gas-phase ion-pair formation e⁻ + HfH(iPr)3 → Hf(iPr)3⁺ (rearranged) + H⁻ + e⁻ | PBE0-D3(BJ)//ωB97X-D3(BJ) (remark: not checked against measurements) | minimum energy thermochemically required for the reaction at 0 K 7.76 eV
In-N cleavage by H3PO4(aq) in a model of InN in alkali (cluster: [In(OH)3-NH2]⁻), with 3 extra explicit water molecules and 1 M etchant, route where the new group first attaches to the metal | r2SCAN-D4/SMD//B3LYP-D4 (remark: this method missed its lab check; the change with temperature is unreliable; the metal has fewer neighbors than in many solids, so may react far more easily than its film; the metal may hold too few waters; ωB97M-V's barriers on metals are below measured ones) | log10 k (Eyring, per bond, k in s⁻¹, 80 °C, 1 M etchant) 5.2 | log10 k (Eyring, per bond, k in s⁻¹, 160 °C, 1 M etchant) 6.7
LaScO3 (perovskite), (111) film at 0% biaxial strain, space group Pnma, pseudocubic axes a ≤ b ≤ c, single domain at 0 K and fixed strain | r2SCAN+rVV10 with PBEsol's Born charges and ε∞ (remark: not checked against measurements; functionals give different space groups) | out-of-plane dielectric constant between fields of ±1 MV/cm 29.6 | field-induced polarization perpendicular to the film at 1 MV/cm 2.53 μC/cm² | capacitive energy density at 1 MV/cm (E ⊥ film plane) 1.25 J/cm³
gas-phase dissociation Hf(MeCp)2Me → Hf(MeCp)Me + MeCp | r2SCAN-D4//ωB97X-D3(BJ) (remark: not checked against measurements) | 0 K bond dissociation energy 4.62 eV
thermal ALD of Ir on Ir(111) from IrCl3, then H2, doses: 10 Pa for 2 s then 100 Pa for 10 s, with 5 s purges | a mean-field microkinetic model on optB88-vdW//rev-vdW-DF2 (worse than guessing on published processes) (remark: this model missed its lab check) | bottom of the ALD process temperature window, scan of 50–400 °C 100 °C | T_max of the ALD window (temperature scan from 50 to 400 °C) 225 °C
gas-phase dissociative ionization e⁻ + ZnEt2(SMe2) → ZnEt2 + Me2S⁺ + 2 e⁻ | ωB97M-V//ωB97X-D3(BJ) (remark: not checked against measurements) | minimum energy thermochemically required for the reaction at 0 K 8.86 eV
the hcp Ru(0001) / Pmmn Cu3Al(100) junction, listed from the bottom up, matched at 4:1 surface cells, strained by up to 2.6%, close-packed rows parallel | PBEsol + Landauer transport (remark: the same calculation in r2SCAN missed its lab check on sharp joins of pure metals; an idealized interface) | specific resistance 1.31 fΩ m² | mean electron reflection probability for incidence from the lower Ru 72.1 % | ⟨R⟩ from the top Cu3Al side 53.1 % | specific Landauer conductance (per unit area) 0.4778 ×10¹⁵ S/m²
GaN (gallium mononitride), diffusion of interstitial germanium, path: the lowest for long-range travel within one plane, charge +2 | HSE06 (remark: a rival form or path lies close; not checked against measurements) | activation volume for migration (positive when the barrier increases with pressure) 0.5 Å³ | biaxial strain sensitivity of the activation energy for migration, (001) plane, tension positive -234 meV/% | lower limit over orientations of the slope of hopping barrier versus tensile strain, uniaxial loading along [100] -158 meV/% | max. dE_m/dε over orientations (uniaxial stress ∥ [100], tensile ε > 0) -27 meV/%
HfCl4 adsorbed on bare zinc-blende ZnS(110), molecularly adsorbed at 0.82 per nm² | HSE06-D3//r2SCAN+rVV10 (remark: the same calculation in r2SCAN+rVV10 missed its lab check) | binding energy to the surface (negative if bound) -1.58 eV
β-trisilicon tetranitride [P63/m, No. 176], substitutional titanium on the silicon site neighboring a hydrogen interstitial defect, charge 0, spin 1/2, about Cs symmetry, nucleus: H with 1 N at 1.03 Å and 1 Ti at 2.32 Å, part of the defect, 2.32 Å from the atom with the most spin | r2SCAN on HSE06 geometries | A_iso(¹H) 4.12 MHz | electron–nuclear dipolar coupling A_dip of ¹H (A∥ = A_iso + 2A_dip) 5.79 MHz | net unpaired spin inside the atomic Voronoi polyhedron 0.015 electrons
vapor-phase Co(SiCl3)(CO)4 splitting into neutral Co(SiCl3)(CO)3 and CO fragments | B2GP-PLYP-D3(BJ)//ωB97X-D3(BJ) (remark: not checked against measurements) | 0 K bond dissociation energy 2.19 eV
amorphous InGaZnO4 of low density (5.24 g/cm³), O atom (bonded to 2 In, 1 Ga and 1 Zn; 3.75 Å from the defect) at an O vacancy (charge +2; the missing O was bonded to 2 Ga and 2 Zn; nearest metals Zn at 1.8 Å, Zn at 2.5 Å, Ga at 2.5 Å, Ga at 2.6 Å and Zn at 3.5 Å) | r²SCAN (remark: such values missed their lab check; a learned potential made the glass; includes a lasting rearrangement of the glass) | oxygen-17 quadrupolar coupling C_Q -0.81 MHz | asymmetry ηQ of the quadrupole coupling tensor 0.64
gas-phase ion-pair formation e⁻ + AlBr3(NCMe) → AlBr2(NCMe)⁺ + Br⁻ + e⁻, NCMe: acetonitrile | PBE0-D3(BJ)//ωB97X-D3(BJ) (remark: not checked against measurements) | minimum energy thermochemically required for the reaction at 0 K 6.90 eV
amorphous In-Ga-Zn-O (In:Ga:Zn = 1:1:2), O atom (bonded to 2 In and 1 Zn; 3.71 Å from the defect) at interstitial H (charge -1; as H on metal; nearest metals Ga at 1.6 Å, Zn at 2.1 Å, Ga at 2.6 Å, Zn at 2.7 Å and Ga at 3.1 Å) | HSE06 on r2SCAN geometries (remark: such values missed their lab check; a learned potential made the glass; usually not the lowest form at this charge) | oxygen-17 quadrupolar coupling C_Q 5.26 MHz
amorphous Al2O3 with 7.2 OH per nm², surface Al atom (bonded to 4 O, and to F of the adsorbate; 2.4 Å below the adsorbate-free surface's top heavy atom) beside intact adsorbed MoF6, coverage 0.90 per nm² | r2SCAN ΔSCF on r2SCAN+rVV10 geometries (remark: its lab check passed, but had no case like this; one small patch, and a learned potential made the glass; the surface is metastable, as it has a lower form; includes a rearrangement of the slab; at best metastable, as a reacted form is lower; a bond of the surface opens) | ΔEB(Al 2p3/2) relative to the substrate line 1.00 eV | initial-state Al 2p3/2 chemical shift referenced to the substrate signal 0.85 eV | screening component of the substrate-referenced aluminum 2p3/2 binding-energy shift 0.15 eV
Si-N bond-breaking reaction in wet etching of silicon nitride by aqueous F⁻ (cluster model Si(NH2)2(OH)-N(SiH3)2), 3 additional explicit water molecules, 1 M etchant, associative mechanism | LC-ωPBE-D3(BJ)/SMD//B3LYP-D4 (remark: this method missed its lab check; the change with temperature is unreliable; ωB97M-V's Si-N barriers are far below those from measured etch rates) | log10 k (Eyring, per bond, k in s⁻¹, 80 °C, 1 M etchant) -3.6
(111) CaF2, reaction Ca* + 2 F* + Sn(acac)2(g) → Ca vacancy + CaF(acac)(g) + SnF(acac)(g) at a top Ca atom (originally bonded to 7 F), periodic surface cell, 1.52 nm² in area | RPBE//r2SCAN+rVV10 (remark: r2SCAN+rVV10 missed its lab check on which materials etch) | ΔE_rxn per atom removed (overall reaction) 3.71 eV
the gas-phase dissociative ionization e⁻ + SiCpCl3 → SiCpCl2 + Cl⁺ + 2 e⁻ | r2SCAN-D4//ωB97X-D3(BJ) (remark: not checked against measurements) | minimum energy thermochemically required for the reaction at 0 K 17.66 eV
pseudomorphic Rh on Pt(100), 2 monolayers | r2SCAN+rVV10 | Φ 4.99 eV | d_min(first layer–Pt_sub) 2.74 Å | Bader atomic charge averaged over the first layer 0.17 e | top-layer spin magnetic moment per atom (Hirshfeld, absolute value) 0.74 μ_B | d-band center (εd) of the topmost layer relative to EF -1.75 eV
first transition state in the aqueous cleavage of the Si-O bond of Si(OH)3-OB(OH)2 (a cluster model of borosilicate glass) by water (helped by H3PO4), 3 further explicit waters, etchant at 1 mol/L, associative path; at this point: Si-O forms | B3LYP-D4/C-PCM | length of the Si–O bond to the leaving group 1.676 Å | imaginary frequency magnitude 152 cm-1 | r(Si–O, forming) 2.279 Å | angle between the forming bond and the leaving-group bond 177 °
HfZrO4 [Pc], Ga on Hf's site next to a vacancy of O, an ordered alloy, in its lowest form at each charge | HSE06 (remark: not checked against measurements) | formation energy change ΔE_form at the VBM for defect charge +1 and a -1.5% hydrostatic change in cell volume -71 meV | formation energy change ΔE_form at the VBM for defect charge +1 and a +1.5% hydrostatic change in cell volume 51 meV | change in defect formation energy at -2% biaxial strain in the (001) plane for charge state +1, with the Fermi level at the VBM -247 meV | change in defect formation energy at +2% biaxial strain in the (001) plane for charge state +1, with the Fermi level at the VBM 84 meV | strain-induced shift in formation energy for charge state q = +1 with EF at the valence band maximum, uniaxial stress along [100], ε = -1% -27 meV | strain-induced shift in formation energy for charge state q = +1 with EF at the valence band maximum, uniaxial stress along [100], ε = +1% 9 meV
interstitial H in amorphous In-Ga-Zn oxide (In:Ga:Zn = 3:1:1), Fermi level at the conduction band minimum, against ½H2 | HSE06 (remark: a learned potential made the glass; not checked against measurements; some of its traps are shallow in r2SCAN, and may ionise in a larger cell) | SD of E_form over sites (charge state -1) 0.34 eV
gaseous Rh(SiH3)(CO)⁺, doublet, cation of: carbonyl(silyl)rhodium | ωB97X-D3(BJ) | q_Hirshfeld(Rh) 0.48 e | total charge of the silyl moiety in the Hirshfeld scheme 0.38 e | net Hirshfeld charge on coordinated CO 0.14 e | Hirshfeld spin population on the Rh atom 0.98 | Hirshfeld spin population on the SiH₃ ligand 0.00 | Hirshfeld spin population on the carbonyl ligand 0.02
SiIN(C(CH3)(NCH3))(CH3) adsorbed on Si-terminated CoSi2(111) | rev-vdW-DF2 | net adsorbate charge (Bader partitioning of the electron density) -0.21 e | Δφ on adsorption at 1.12 nm² per adsorbate -1.32 eV | highest unscaled harmonic adsorbate frequency ω_max 3073 cm-1
monoclinic gallium sesquioxide, oxygen vacancy defect neighboring a hydrogen interstitial defect, O site, CN = 4 (Ga), d_avg = 2.01 Å, M = 0 μB (q = +3), 1 μB (q = +2), metastable at q = +2 | r²SCAN (remark: one charge is never the lowest (negative U); the pair isn't bound at some charges; the host also self-traps holes; from an extrapolated curve; such barriers missed their lab check, and real ones can be far lower) | Marcus barrier for valence-band hole capture by the +2 charge state 1.00 eV
gas-phase ion-pair formation e⁻ + Ga(allyl)Me → GaMe⁺ + allyl⁻ + e⁻ | r2SCAN-D4//ωB97X-D3(BJ) (remark: not checked against measurements) | minimum energy thermochemically required for the reaction at 0 K 8.19 eV
bare TiN(100) surface, bis(tert-butylimido)bis(dimethylamido)molybdenum adsorbed on a full inhibitor layer of pyridine (bound by pyridine → C5H4N* + ½ H2; 4.5 per nm²), less one molecule per cell,, 1.78 nm² of surface per supercell | r2SCAN+rVV10 (remark: not checked against measurements) | energy change on adsorption of the intact molecule (negative if bound) -0.73 eV
the reaction SiCl4* → SiCl3* + Cl* on Si-terminated NbSi2(10-12) | harmonic transition-state theory on r2SCAN+rVV10//rev-vdW-DF2 (remark: the same calculation in rev-vdW-DF2 missed its lab check on barriers) | log10 kf(200 °C) in s⁻¹ 6.7 | log10 kf(300 °C) in s⁻¹ 7.7 | log10 kf(400 °C) in s⁻¹ 8.3 | log10 of the reverse rate coefficient in s⁻¹ per surface site at 300 °C, for unit coverages of the reacting species -1.8 | log10 of the probability of reaction per surface impingement from the gas at 300 °C -4.8
single gas-phase pair of neutral C and K atoms, ΔE = E_pair − ΣE_atom, lowest electronic state identified | scalar-relativistic PBE0 (remark: not checked against measurements) | pair interaction energy at an interatomic distance of 0.1 Å 8557.6 eV | pair interaction energy at an interatomic distance of 0.125 Å 6023.2 eV | pair interaction energy at an interatomic distance of 0.15 Å 4463.2 eV | pair interaction energy at an interatomic distance of 0.2 Å 2681.2 eV | pair interaction energy at an interatomic distance of 0.25 Å 1713.1 eV | pair interaction energy at an interatomic distance of 0.3 Å 1140.7 eV
CaF2-type platinum dialuminide, r²SCAN geometry | r²SCAN | Fermi velocity averaged over the Fermi surface 11.2 ×10⁵ m/s
Al(CH3)I* → AlI* + CH3* on Mo(110) | harmonic transition-state theory on r2SCAN+rVV10//rev-vdW-DF2 (remark: the same calculation in rev-vdW-DF2 missed its lab check on barriers; no saddle, as the path falls straight to the products) | log10 of the reverse rate coefficient in s⁻¹ per surface site at 300 °C, for unit coverages of the reacting species 3.7
the gas-phase dissociative ionization e⁻ + Au(PH3) → Au⁺ + PH3 + 2 e⁻ | B2GP-PLYP-D3(BJ)//ωB97X-D3(BJ) (remark: not checked against measurements) | minimum energy thermochemically required for the reaction at 0 K 10.15 eV